{"compound": "(110)-oriented zincblende indium(III) phosphide surface", "space_group": "F-43m", "system": "t_film = 10.4 Å", "method": "PW91", "ionisation energy [eV]": 5.20, "lab value": "ionisation energy 5.69 eV (zincblende, (110) face, 300 K, photoemission)"}
{"compound": "(010)-oriented monoclinic NiPdSi₂ surface", "space_group": "P2₁/m", "system": "t_film = 10.2 Å", "method": "DFT (PBEsol)", "density of states within about 0.2 eV of the Fermi energy [states/eV per atom]": 0.374}
{"compound": "(110)-oriented γ-lithium metaborate surface", "system": "t_film = 6.0 Å", "method": "DFT (PBE)", "ionisation energy [eV]": 6.43}
{"compound": "(100)-oriented orthorhombic lanthanum monosilicide surface", "space_group": "Cmcm", "system": "t_film = 11.5 Å", "method": "DFT (PBE)", "density of states within about 0.2 eV of the Fermi energy [states/eV per atom]": 0.877}